tetragonal S1 Se2 Zn3 in I-4m2, (001) plane strained biaxially by +2.4%, remaining dimensions unchanged by r2SCAN → strain-induced change in total energy 10.76 meV atom⁻¹, half-trace of the in-plane stress tensor (compression negative) 3.284 GPa